Compound  Symmetry  Method  Remark  Magnetic moment per atom [Bohr magnetons per atom]
AsNd₄Te₃  Cmmm  DFT (PBEsol)  4f moments left out  0.00
MgS₃Y₂  P-3m1  DFT (r2SCAN)  -  0.00
NbRh₈  I4/mmm  r²SCAN+rVV10  -  0.00
Th5SbTe4  P4/mmm  r²SCAN+rVV10  -  0.00